{"compound": "supported Al_3 cluster on NH2- and NH-covered β-Si3N4(10-10) (4.5 and 4.5 per nm², respectively)", "system": "lowest-energy structure found, unreacted with the surface", "method": "PBEsol", "remark": "the same calculation in r2SCAN+rVV10 missed its lab check; the flat form isn't level", "energy per atom relative to the bulk metal [eV]": 1.55, "binding energy per atom against free atoms (positive if bound) [eV]": 2.26}
{"compound": "hexagonal Ru", "space_group": "P6_3/mmc, hexagonal", "system": "pair of off-center substitutional F atoms on Ru sites, supercell, N_sites = 96", "method": "PBEsol on rescaled r²SCAN geometries", "remark": "the same calculation in r2SCAN missed its lab check on indium's pairs in Cu and Ag; may include binding to the vacancy beside F; the two sharing one site, which wasn't tried, may be lower", "binding energy (of the most stable configuration found, positive if they attract) [eV]": 1.520}
{"compound": "TiSi2", "space_group": "Fddd", "system": "Sb migration by the vacancy mechanism, on Si's site, paired with a vacancy of Si, axes a < b < c", "method": "r²SCAN", "remark": "this method missed its lab check", "activation energy of diffusion at a fixed vacancy concentration [eV]": 0.43}
{"compound": "amorphous In-Ga-Zn-O (In:Ga:Zn = 1:3:6)", "system": "O atom (bonded to 1 Ga and 3 Zn; 3.99 Å from the defect) at interstitial H (charge -1; as a hydroxyl; nearest metals Zn at 2.4 Å, Ga at 2.4 Å, Zn at 2.5 Å, Zn at 2.6 Å and Ga at 2.6 Å)", "method": "HSE06 on r²SCAN geometries", "remark": "such values missed their lab check; a learned potential made the glass; metals trap two of the electrons, and in HSE06 such forms are almost never as stable as charge +1; includes a lasting rearrangement of the glass", "quadrupole coupling C_Q of ¹⁷O [MHz]": 2.58}
{"compound": "bare Au(111)", "system": "Cl atom (in ClH2Si; bonded to Si) of the adsorbed product of the step SiH2Cl2 → SiH2Cl* + Cl*, coverage 0.86 per nm²", "method": "r²SCAN ΔSCF on r²SCAN+rVV10 geometries", "remark": "not checked against measurements; the real surface's full reconstruction is left out; the product may have lower forms", "core-level Cl 2p3/2 binding-energy shift (relative to Cl bonded to Si in gaseous SiH2Cl2, after adding the adsorbate-free surface's work function) [eV]": -2.53, "initial-state part of the Cl 2p3/2 shift (relative to Cl bonded to Si in gaseous SiH2Cl2, after adding the adsorbate-free surface's work function) [eV]": -0.12, "final-state (screening) part of the Cl 2p3/2 shift (relative to Cl bonded to Si in gaseous SiH2Cl2, after adding the adsorbate-free surface's work function) [eV]": -2.41}
{"compound": "(100)-oriented NiO with a clean surface", "system": "reaction NiCl2* + pyridine(g) → NiCl2(py)* (py = pyridine) at a top Ni atom (originally bonded to 5 O), A = 1.38 nm² per surface cell", "method": "ωB97M-V//r²SCAN+rVV10", "remark": "not checked against measurements", "reaction energy of the ligand's uptake [eV]": -1.45}
{"compound": "transition state for diffusion of C into the Al-terminated θ-CuAl2(001) surface", "system": "1.4 C atoms per nm², between the lowest-energy surface and subsurface (depth ≤ 2.15 Å) sites", "method": "rev-vdW-DF2", "remark": "the highest saddle may be that of a move along the surface", "height of C above the clean surface's top atoms [Å]": 0.68, "Bader charge of C [e]": -1.79}
{"compound": "Ge(100)-(2×1), with one H on each dimer atom", "system": "etch step F2(g) → F (on a further Ge) + F (on the site's own Ge), with none of the surface's bonds parted, though Ge-Ge is stretched to 3.0 Å (the first reaction of F2 near the Ge-Ge back bond of (*Ge)2(*GeH)GeH), 1.28 nm² cell", "method": "RPBE//r²SCAN+rVV10", "remark": "not checked against measurements", "reaction energy (from the separated reactants to the product) [eV]": -3.96}
{"compound": "interstitial fluorine just below the Co/Si-terminated (110) surface of CoSi2", "system": "1.2 F/nm², most stable site at depth ≤ 2.15 Å", "method": "rev-vdW-DF2", "height of F above the clean surface's top atoms [Å]": -1.88, "distance from F to the nearest Si [Å]": 1.83, "distance from F to the nearest Co [Å]": 1.92, "Bader charge of F [e]": -0.94}
{"compound": "hexagonal TaN", "space_group": "P-6m2, hexagonal", "system": "cleavage fracture on a (10-10) plane decorated with Mo_Ta substitutional defects, WC structure type, 2.95 Mo/nm² = 1 per 4 primitive 2D cells, no net cell charge, interplanar spacing at the cut 1.70 Å, terminations N and Ta on the two faces", "method": "r²SCAN", "remark": "r2SCAN probably overstates the clean faces' magnetism", "traction (at a rigid opening of 0.25 Å) [GPa]": 46.9, "traction (at a rigid opening of 0.45 Å) [GPa]": 58.2, "traction (at a rigid opening of 0.65 Å) [GPa]": 53.6, "traction (at a rigid opening of 0.9 Å) [GPa]": 43.7, "traction (at a rigid opening of 1.4 Å) [GPa]": 14.9, "traction (at a rigid opening of 2.2 Å) [GPa]": 2.52}
{"compound": "surface-fluorinated wurtzite ZnO(10-10), θ(F) = 11.9 nm⁻²", "system": "ligand transfer F* + SiI(CH3)3 → I* + SiF(CH3)3, which hands I to a top Zn atom (originally bonded to 4 F and 1 O), A = 1.34 nm² per surface cell", "method": "r²SCAN+rVV10", "remark": "not checked against measurements; the surface is metastable, as it has a lower form", "adsorption energy before reaction (negative if bound) [eV]": -0.84, "reaction energy (from the separated reactants to the separated products) [eV]": -1.33, "reaction energy (from the separated reactants to the adsorbed products, before desorption) [eV]": -1.91, "desorption energy of the gaseous product [eV]": 0.58}
{"compound": "gas-phase reaction CH2CCHNH2 → CHCCHNH + H2", "method": "ωB97M-V//PBE0-D3(BJ)", "remark": "not checked against measurements", "reaction enthalpy at 298 K [kJ/mol]": 129.6}
{"compound": "hexagonal GaN", "system": "(S_N–V_Ga) defect complex, charge 0, spin 1, about C1 symmetry, nucleus: Ga with 4 N at 1.93 to 1.95 Å, 1.93 Å from the atom with the most spin", "method": "HSE06", "remark": "the isotropic part lacks core polarization", "isotropic ⁶⁹Ga hyperfine coupling a [MHz]": -52.4, "axial ⁶⁹Ga hyperfine coupling b (A∥ = a + 2b) [MHz]": 0.53}
{"compound": "zincblende GaP", "system": "(Cd_Ga–Cd_Ga) defect complex, charge -1, spin 1/2, about C2v symmetry, nucleus: P with 4 Ga at 2.36 to 2.37 Å, 7.72 Å from the atom with the most spin, mean of 2 alike", "method": "r²SCAN on HSE06 geometries", "net spin on the atom (in its Voronoi cell) [electrons]": 0.028}
{"compound": "bilayer of BiTeBr (Br-Bi-Te from the bottom) on BiTeBr (Te-Bi-Br from the bottom) sliding from AbC AcB to AbC BaC stacking", "system": "bottom-up stacking notation, uppercase anions", "method": "r²SCAN+rVV10", "remark": "not checked against measurements", "lattice constant (fixed at the lone layer's) [Å]": 4.276, "magnitude of the electrostatic potential step across a lone BiTeBr layer on this lattice [V]": 0.798, "change in the electrostatic potential step (vacuum above minus below) [mV]": 34.1, "switchable 2D polarization (half the magnitude of the change in the vertical dipole per area) [pC/m]": 0.151, "interlayer binding energy [meV/Å²]": 11.82, "sliding barrier [meV per unit cell]": 18.77}
{"compound": "amorphous GeSe2 network", "system": "one HF molecule, lowest-energy interstitial site of one cell, centre 3.02 Å from the nearest pristine host atom, shortest contact with the host H···Se 2.25 Å, static configuration", "method": "r²SCAN+rVV10", "remark": "a learned potential made the glass", "Bader charge of the molecule [e]": -0.09, "bond length in the molecule [Å]": 0.954, "largest displacement of an atom of the glass [Å]": 0.13, "strain energy of the glass [eV]": 0.03}